Crystal & Symmetry & Case & Method & Remark & Result & measured \\
\hline
Rh-Bi compound RhBi$_{4}$ & Fddd, No. 70 & (110) facet & r2SCAN+rVV10 & - & vacuum work function 3.8 eV & - \\
Hf2 N2 Po1 & Immm, No. 71 & - & DFT-HSE06 & - & computed band-gap energy 0.8 eV & - \\
As1 Mg8 N1 O31 V15 & P1, No. 1 & - & r2SCAN+U & the magnetic order is undecided & net spin moment 0.0 μB per atom & - \\
Cd3 Cl4 F2 H12 I6 O3 & Cm, No. 8 & (001) facet & HSE06, as a correction to r2SCAN+rVV10 & from the mean of two unlike faces & HSE06 electron affinity 3.52 eV & - \\
vanadium monoxide & Pmmn, No. 59 & (101) facet, on: cation & r2SCAN+U & - & adsorption energy of CO at a cation site -1.21 eV; adsorption energy of H$_{2}$O at a cation site -0.69 eV; cation-site adsorption energy of CO relative to that of H$_{2}$O -0.52 eV & - \\
lanthanum gallium chromium oxide La$_{3}$Ga$_{2}$CrO$_{9}$ & C2, No. 5 & - & DFT-r2SCAN & - & ρ$_{calc}$ 7.07 g/cm³; formation energy ΔE$_{cp}$ relative to the most competing phases 3 meV atom⁻¹; cohesive energy E$_{c}$ 6.14 eV/atom & - \\
ZrFeCo & Imma & (110) surface & DFT-r2SCAN & - & vacuum work function 3.8 eV & - \\
Zr-Ag-In compound Zr$_{5}$AgIn$_{2}$ & I4/mcm, No. 140 & - & DFT-r2SCAN & - & elastic shear modulus 44 GPa; Young modulus 115 GPa & - \\
rubidium iron selenide RbFeSe$_{2}$ & C2/c, No. 15 & (010) facet, slab: large & the study of adsorption in HSE06+D4 (starting from r2SCAN+rVV10's structures) & - & energy of adsorption of hydrogen from D4-corrected HSE06 0.32 eV & - \\
chromium zirconium telluride Cr$_{2}$ZrTe$_{4}$ & C2/m, No. 12 & - & r2SCAN+rVV10 & - & enthalpy of formation -0.6 eV/atom & - \\
niobium molybdenum sulfide NbMoS & P4/nmm, No. 129 & - & r2SCAN+rVV10 & - & elastic shear modulus 73 GPa; Young modulus 177 GPa & - \\
yttrium rhenium boride YReB$_{4}$ & Pbam, No. 55 & (041) facet & DFT-r2SCAN & - & surface formation energy 2.3 J/m^2 & - \\
Ba3 O14 & Amm2, No. 38 & - & r2SCAN+rVV10 & - & mean atomic volume 15 Å3/atom & - \\
rhenium phosphide Re$_{2}$P & Pnma, No. 62 & - & DFT-r2SCAN & - & enthalpy of formation -0.3 eV/atom & - \\
monoclinic La2TbAu2As4 (lanthanum terbium gold arsenide) & C2/m & - & DFT-r2SCAN & 4f moments left out & net spin moment 0.0 μB per atom & - \\
gadolinium chromate(V) zircon & - & - & DFT-r2SCAN & - & ρ$_{calc}$ 5.57 g/cm³; formation energy ΔE$_{cp}$ relative to the most competing phases -14 meV atom⁻¹; cohesive energy E$_{c}$ 5.94 eV/atom & - \\
Ir3Pt5P3 & I41md & - & DFT-r2SCAN & - & incompressibility 259 GPa & - \\
thallium calcium indium telluride TlCa$_{3}$InTe$_{4}$ & P3m1, No. 156 & - & DFT-r2SCAN & - & net spin moment 0.0 μB per atom & - \\
K2Au & P63/mmc & (11-28) surface & r2SCAN+rVV10 & - & vacuum work function 2.1 eV & - \\
sillimanite (Al$_{2}$SiO$_{5}$) & - & - & DFT-r2SCAN & - & enthalpy of formation -3.2 eV/atom & formation enthalpy -2587.8 kJ/mol (sillimanite, 298 K) \\
α-bismuth tetratitanate & - & - & DFT-r2SCAN & - & lowest formation energy of an A$_{B}$ + B$_{A}$ antisite defect pair 2.77 eV & - \\
ZnMoN2 & P63mc & - & DFT-r2SCAN & - & mean atomic volume 10 Å3/atom & - \\
Sr3SnS4 & Pmmm & (102) surface & r2SCAN+rVV10 & - & surface formation energy 0.5 J/m^2 & - \\
Ga2 O7 Si2 & C2/c, No. 15 & - & DFT-r2SCAN & - & enthalpy of formation -2.6 eV/atom & - \\